DFT results

gaseous BaI2 (name: barium diiodide) was studied in ωB97M-V without VV10//ωB97X-D3(BJ), where its dipole moment equals 6.26 D.
Within HSE06, Mn on Si's site in beta-Si3N4 in P63/m (charge -2, spin 5/2, about Cs symmetry, nucleus: N with 2 Si at 1.65 Å and 1 Mn at 1.98 Å, 1.98 Å from the atom with the most spin) is found to have a ¹⁴N HFC principal value Aii (lowest in magnitude) of 0.32 MHz, a ¹⁴N A-tensor eigenvalue of intermediate magnitude of 0.89 MHz, an A(¹⁴N) principal value (largest in magnitude) of 1.65 MHz and a part of the ¹⁴N hyperfine constant a_iso due to core-electron spin polarization of -0.34 MHz.
gaseous LaI3⁺ (doublet, rearranged, cation of: lanthanum triiodide) was studied in ωB97X-D3(BJ), where its zero-point energy correction equals 0.047 eV.
the H-decorated Σ5 (310)[001] symmetric tilt grain boundary in bcc Mo (1.27 solute atoms per nm²) was studied in PBEsol (remark: the same calculation in r2SCAN missed its lab check), where its segregation energy at the most stable site, relative to the most stable site in bulk Mo (negative = bound) equals -0.85 eV.
Within HSE06, arsenic substituting for cadmium (As_Cd) in hexagonal cadmium selenide (remark: spin-orbit coupling matters here, and is left out; a charge may not be stable) is found to have an ε(+/2+) − Ev of 0.10 eV and an Ec − ε(+/2+) of 1.49 eV.
Within PBEsol + Boltzmann transport, CuS2 in Pnnm (remark: the same calculation in r2SCAN missed its lab check) is found to have an electron-phonon resistivity at 295 K along [100] of 15.3 μΩ·cm, a ρph along the b axis at 295 K of 23.1 μΩ·cm, a phonon-limited electrical resistivity along c at 295 K of 21.4 μΩ·cm and a direction-averaged phonon-limited resistivity at 295 K of 19.3 μΩ·cm.
Hf on Ti's site in TiAl3 in I4/mmm (rich limits set by the pure elements or spontaneous vacancies, ignoring other compounds) was studied in optB86b-vdW on r2SCAN geometries (remark: not checked against measurements), where its solution energy of Hf under Ti-rich conditions, relative to bulk Hf equals 0.13 eV and its solution energy of Hf under Al-rich conditions, relative to bulk Hf equals -1.49 eV.
Within LAK on r2SCAN geometries, an O atom (bonded to 2 Ga and 3 Zn; to 2 Ga and 2 Zn without the defect; 3.16 Å from the defect) at an O vacancy holding one H (charge -1; as H on metal; the missing O was bonded to 1 In and 3 Zn; nearest metals In at 1.4 Å, Zn at 2.2 Å, Zn at 2.4 Å, Zn at 3.0 Å and In at 3.2 Å) in amorphous InGaZnO4 (a-InGaZnO4) (remark: such values missed their lab check; a learned potential made the glass; metals trap two of the electrons, and in HSE06 such forms are almost never as stable as charge +1; includes a lasting rearrangement of the glass) is found to have a ¹⁷O C_Q of -1.99 MHz.
Substitutional O (O_Ru) in the off-centre configuration in orthorhombic Ru2Si in Pnma, #62 (the 4c Ru site whose nearest neighbor is Si at 2.44 Å) was studied in r²SCAN (remark: another form has nearly the same energy), where its relaxation volume in a 192-site supercell equals 1.2 Å3, its shortest defect–Si distance equals 1.70 Å, its off-centre displacement of the O defect atom from its site equals 1.20 Å and its Bader net charge of the oxygen atom forming the defect equals -1.30 e.
Within r2SCAN+rVV10 + harmonic transition-state theory on rescaled r2SCAN geometries and vibrations, iodine hopping between interstitial positions in cubic tungsten in Im-3m, #229 (under 1 bar of I2, as if the solution stayed dilute and no compound formed) (remark: not checked against measurements; the small cell strains the interstitial, raising its energy; the small cell strains the saddle, raising its energy) is found to have a common logarithm of the permeability coefficient in atoms per metre per second at 100 °C of -187.3, a common logarithm of the permeability coefficient in atoms per metre per second at 400 °C of -96.3 and a common logarithm of the permeability coefficient in atoms per metre per second at 800 °C of -54.0.
Within ωB97M-V//ωB97X-D3(BJ), the gas-phase dissociation GeH2(tBu)⁻ → GeH2⁻ + tBu (remark: not checked against measurements) is found to have an energy change on dissociation at 0 K of 2.30 eV.
Within ωB97X-D3(BJ), gaseous Ru(C2H4)(CO)2 (name: dicarbonyl(ethylene)ruthenium) is found to have a distance from the Ru centre to the nearest ligand C atom of 1.789 Å, a longest Ru–C distance from the central atom to a ligand of 2.152 Å, an angle C-Ru-C of 87 deg, a smallest C-Ru-C2H4 angle of 98 degrees and a largest C-Ru-C2H4 angle of 139 degrees.
A C atom (in C11H13Hf; bonded to 3 H and Hf) of reacted HfCp2Me2 (split into C11H13ClHf (with Cl from the slab, with no bond to the surface) and CH3 (on Si)) on Si(100)-(2×1), with one Cl on each dimer atom (coverage 0.85 per nm²) was studied in r2SCAN+rVV10 (remark: other products may be lower), where its length of the C–H bond equals 1.09 Å, its length of the C–Hf bond equals 2.24 Å and its height z (z = 0 at the top heavy atom of the adsorbate-free surface) equals 5.9 Å.
Within scalar-relativistic CCSD(T), an isolated neutral Te–W atom pair (lowest electronic state found, relative to the separate atoms) (remark: not checked against measurements; lacks spin-orbit coupling, which matters here) is found to have a pair potential V(r) at r = 1.1 Å of 195.2 eV, a pair potential V(r) at r = 1.2 Å of 128.0 eV, a pair potential V(r) at r = 1.3 Å of 84.80 eV, a pair potential V(r) at r = 1.4 Å of 56.69 eV, a pair potential V(r) at r = 1.5 Å of 37.06 eV and a pair potential V(r) at r = 1.6 Å of 22.91 eV.
Within RPBE, H at the Σ17 (410)[001] symmetric tilt grain boundary in fcc Cu (one solute atom per 0.79 nm²) (remark: only its sign in r2SCAN was checked against measurements) is found to have a free-surface minus interface segregation energy per solute atom (Rice-Wang, negative = embrittling), with the solute at its as-cleaved surface site of -0.32 eV.
a rutile TiO2 supercell (8 formula units) containing 1 oxygen vacancy and 1 Mg substituting for Ti (lowest arrangement found, (110) film clamped to the lattice of SnO2, space group P1, the ideal rutile cell's axes a ≤ b, single domain at 0 K and fixed strain) was studied in r2SCAN+rVV10 with PBEsol's Born charges and ε∞ (remark: this method missed its lab check; for one orientation of the dopants; the cell is polar, so this may be a frozen ferroelectric's response; undoped rutile TiO2 comes out much too soft), where its directionally averaged static relative permittivity εr equals 36.0, its static out-of-plane permittivity equals 32.8, its static dielectric constant along a equals 37.1, its static κ along the b axis equals 41.3 and its static dielectric constant along c equals 29.6.
Molybdenum substituting for zirconium (Mo_Zr) in rhombohedral PZT 50/50 in R3m, #160 was studied in r²SCAN (remark: this charge state isn't settled), where its Q_Bader(Mo), q = -4 equals 1.69 e.
Within CCSD(T)//ωB97X-D3(BJ), the gas-phase dissociative electron attachment e⁻ + GeH(NMe2) → GeH + NMe2⁻ (remark: not checked against measurements) is found to have a thermochemical onset at 0 K of 2.90 eV.
Within ωB97X-D3(BJ), gaseous MoF⁺ (quintet, cation of: molybdenum monofluoride) is found to have a Mo partial atomic charge (Hirshfeld) of 1.22 e, a F partial atomic charge (Hirshfeld) of -0.22 e, a Hirshfeld atomic spin population of molybdenum of 3.84 and a Hirshfeld atomic spin population of fluorine of 0.16.
Chromium substituting for gallium (Cr_Ga) in β-gallium(III) oxide in C2/m, #12 (charge 0, spin 3/2, on the Ga site with 6 O at a mean 2.00 Å, about Cs symmetry, nucleus: Ga with 6 O at 1.94 to 2.08 Å, 3.08 Å from the atom with the most spin, mean of 2 alike) was studied in r2SCAN on HSE06 geometries (remark: the isotropic part lacks core polarization; in a test radical the isotropic part was over 25% off the all-electron value), where its A_iso(⁶⁹Ga) equals 20.4 MHz and its dipolar hyperfine coupling T(⁶⁹Ga) (A∥ = A_iso + 2T) equals 0.85 MHz.
a free-standing (100) film of 6 cation layers cut from polar orthorhombic (Pca21) ZrO2 (polar axis c, with 1 × (O added as a peroxide) on each face per 26 Å² cell) was studied in PBEsol on r2SCAN+rVV10 geometries (remark: not checked against measurements), where its parent-crystal ΔE vs. bulk monoclinic (P21/c) equals 52.3 meV per cation.
La-doped wurtzite GaN with La on 8.33% of cation sites ((0001) film at +1% biaxial strain, one quasi-random Ga44La4N48 cell, single domain) was studied in r²SCAN (remark: not checked against measurements), where its e33 equals 0.98 C/m², its e31 equals -0.35 C/m², its e15 equals -0.28 C/m² and its e31,f equals -0.64 C/m².
Phosphorus substituting for nitrogen (P_N) in wurtzite aluminum nitride in P63mc, #186 (charge +1, spin 1/2, about C3v symmetry, nucleus: N with 4 Al at 1.88 to 1.91 Å, 3.15 Å from the atom with the most spin, mean of 3 alike) was studied in HSE06, where its isotropic part of the nitrogen-14 hyperfine tensor equals 4.21 MHz, its ¹⁴N anisotropic hyperfine constant b (A∥ = a + 2b) equals 2.40 MHz, its ¹⁴N NQCC equals 0.21 MHz, its asymmetry of the EFG tensor equals 0.75, its site spin magnetisation (Voronoi-cell integration) equals 0.044 electrons and its site-projected net spin of s character (PAW sphere) equals 0.002 electrons.
Within rev-vdW-DF2, CCCCHO on the (10-11) surface of ruthenium is found to have a Bader charge on the adsorbate (net) of -1.14 e, an adsorbate-induced work function change, one adsorbate per 0.93 nm² of -0.36 eV and a wavenumber of the stiffest harmonic adsorbate mode of 2964 cm^-1.
Al substituting for Co at the coincidence interface of Si-terminated CoSi2(111) with Ta-terminated WC-type TaN(0001) (substituting on the most compressed Co site, one solute atom per 0.86 nm², matched at 7:12 surface cells, rotated by 10.9°, TaN strained by -2.2% and -2.2%) was studied in r²SCAN (remark: not checked against measurements; an idealized interface, with no sites tried inside the TaN; the solute relaxes over 1 Å off that site), where its solute binding energy relative to a substitutional site in bulk CoSi2, negative if bound equals 0.28 eV.
Within r2SCAN+rVV10, the reaction Ga(CH3)3(g) + H* → Ga(CH3)2* + CH4(g) (exchange with a surface group; the molecule's C atom bonds to the surface group's H atom, and the rest of the molecule stays on the surface) at a surface P atom on H-passivated InP(001) with a 2×2 reconstruction (one H on each dimer, 1.39 nm² cell) is found to have a transition-state interatomic distance of the C–H bond made in the reaction of 1.49 Å, a transition-state interatomic distance of the Ga–C bond broken in the reaction of 2.16 Å, a transition-state interatomic distance of the P–H bond broken in the reaction of 1.66 Å and a lower bound on the size of the imaginary frequency along the reaction coordinate at the TS of 1010 cm^-1.
Within ωB97M-V//ωB97X-D3(BJ), the gas-phase ion-pair formation e⁻ + InFCl2 → InCl2⁺ + F⁻ + e⁻ (remark: not checked against measurements) is found to have a thermochemical onset at 0 K of 9.24 eV.
Within PBE0-D3(BJ), the gas-phase reaction As(NiPr2)3 → As(NiPr2)2 + NiPr2 is found to have a length of the As-N bond to the dissociating ligand before dissociation of 1.854 Å, a total Wiberg-Mayer bond order to the dissociating ligand of 0.88, a relaxed force constant of the dissociating bond of 267 N/m, a Bader charge of the leaving ligand in the reactant of -0.50 e and a bond snapping energy (electronic, unrelaxed fragments) of 249 kJ/mol.
Within r2SCAN on HSE06 geometries, chromium substituting for hafnium (Cr_Hf) in monoclinic hafnia (charge -2, spin 2, about C1 symmetry) is found to have a N↑ − N↓ summed over all Cr atoms of 3.67 electrons, a N↑ − N↓ summed over all Hf atoms of 0.07 electrons and a N↑ − N↓ summed over all O atoms of 0.26 electrons.
gaseous W(CO)(NO)⁻ (anion of: carbonyl(nitrosyl)tungsten) was studied in ωB97M-V//ωB97X-D3(BJ) (remark: spin-contaminated), where its ground-state spin multiplicity (2S + 1) equals 1.
A surface Co atom (bonded to H and 9 Co; level with the adsorbate-free surface's top heavy atom; one of 2 alike) beside reacted trisilylamine (split into H8NSi3 (on Co) and H (on Co)) on bare Co(0001) (coverage 1.19 per nm²) was studied in PBEsol ΔSCF on r2SCAN+rVV10 geometries (remark: its lab check passed, but had no case like this; other products may be lower; about the mean of a spin-split line), where its Co 2p3/2 core-level shift with respect to the substrate line equals -0.16 eV.
Within PBEsol, the [1-10] symmetric tilt grain boundary Σ11(332) in fcc-Ir (remark: not checked against measurements) is found to have a separation work of 4.35 J/m².